DFT results

We ran HSE06 on r2SCAN geometries on a Ga atom (bonded to 5 O at 1.86 to 1.99 Å) in amorphous-phase Ga₂O₃ (defect-free, quenched sample 1) (remark: such values missed their lab check; a learned potential made the glass; the sign means little, as η is near 1) and found that its ⁷¹Ga C_Q is 21.9 MHz.
When a Ga atom (bonded to 4 O at 1.83 to 1.93 Å) (the lower in coupling of 2 such) in amorphous-phase InGaZnO₄ (defect-free, quenched sample 3) is calculated with LAK on r2SCAN geometries (remark: such values missed their lab check; a learned potential made the glass), the ⁷¹Ga C_Q is 10.7 MHz.
We ran LAK on r2SCAN geometries on a Ga atom (bonded to 4 O at 1.81 to 1.86 Å) in indium gallium oxide (amorphous, 2 In per 1 Ga) (defect-free, quenched sample 2) (remark: such values missed their lab check; a learned potential made the glass) and found that its ⁷¹Ga C_Q is 12.8 MHz.
When a Ga atom (with a share of the trapped electrons; neighbours O at 1.82, 1.91, 2.02 and 2.03 Å; nearest metal In at 2.85 Å; 1.67 Å from the defect) at an O vacancy (charge 0; the missing O was bonded to 1 In, 1 Ga and 2 Zn; nearest metals Ga at 1.7 Å, In at 1.8 Å, Zn at 1.9 Å, Zn at 2.8 Å and Zn at 2.9 Å) in amorphous In-Ga-Zn oxide (In:Ga:Zn = 5:1:6) is calculated with LAK on r2SCAN geometries (remark: such values missed their lab check; a learned potential made the glass), the ⁷¹Ga C_Q is -9.6 MHz and the quadrupolar asymmetry is 0.61.
We ran r2SCAN with semicore states on a Ga atom (bonded to 4 O at 1.81 to 1.89 Å) in indium gallium oxide (amorphous, 1 In per 2 Ga) (defect-free, quenched sample 1) (remark: such values missed their lab check; a learned potential made the glass) and found that its ⁷¹Ga C_Q is -16.7 MHz.
We ran HSE06 on r2SCAN geometries on a Ga atom (bonded to 4 O; 3.78 Å from the defect) at an O vacancy (charge +2; the missing O was bonded to 1 Ga and 2 Zn; nearest metals Zn at 1.9 Å, Ga at 2.4 Å, Zn at 2.5 Å, Ga at 2.8 Å and Zn at 3.6 Å) in amorphous In-Ga-Zn oxide (In:Ga:Zn = 1:3:6) (remark: such values missed their lab check; a learned potential made the glass) and found that its ⁷¹Ga C_Q is 17.1 MHz.
When a Ga atom (bonded to 4 O at 1.80 to 1.85 Å) in indium gallium oxide (amorphous, 1 In per 1 Ga) (defect-free, quenched sample 4) is calculated with r2SCAN with semicore states (remark: such values missed their lab check; a learned potential made the glass), the ⁷¹Ga C_Q is -13.8 MHz.
We ran HSE06 on r2SCAN geometries on a Ga atom (bonded to 4 O; 2.54 Å from the defect) at interstitial H (charge -1; as a hydroxyl; nearest metals Ga at 2.4 Å, Ga at 2.5 Å, Ga at 2.9 Å, In at 3.1 Å and Ga at 3.3 Å) in non-crystalline In–Ga–Zn oxide with [In]:[Ga]:[Zn] = 1:4:1 (remark: such values missed their lab check; a learned potential made the glass; metals trap two of the electrons, and in HSE06 such forms are almost never as stable as charge +1) and found that its ⁷¹Ga C_Q is -13.1 MHz.
We ran LAK on r2SCAN geometries on a Ga atom (bonded to 4 O; 3.21 Å from the defect) at an O vacancy holding two H (charge +2; as one H on metal and a hydroxyl; the missing O was bonded to 2 Ga and 1 Zn; nearest metals Ga at 1.7 Å, Zn at 1.9 Å, Ga at 2.5 Å, Ga at 3.1 Å and In at 3.5 Å) in amorphous In-Ga-Zn oxide (In:Ga:Zn = 1:3:2) (remark: such values missed their lab check; a learned potential made the glass; the sign means little, as η is near 1) and found that its ⁷¹Ga C_Q is 18.1 MHz.
When a Ga atom (bonded to 4 O at 1.80 to 1.87 Å) in non-crystalline In–Ga–Zn oxide with [In]:[Ga]:[Zn] = 1:2:1 (defect-free, quenched sample 4) is calculated with HSE06 on r2SCAN geometries (remark: such values missed their lab check; a learned potential made the glass), the ⁷¹Ga C_Q is 12.1 MHz.
We ran HSE06 on r2SCAN geometries on a Ga atom (bonded to 6 O; to 5 O without the defect; 2.38 Å from the defect) at interstitial H (charge -1; as a hydroxyl; nearest metals Ga at 2.4 Å, Ga at 2.4 Å, In at 2.5 Å, In at 2.6 Å and Ga at 3.0 Å) in indium gallium oxide (amorphous, 1 In per 5 Ga) (remark: such values missed their lab check; a learned potential made the glass; metals trap two of the electrons, and in HSE06 such forms are almost never as stable as charge +1) and found that its ⁷¹Ga C_Q is -15.6 MHz.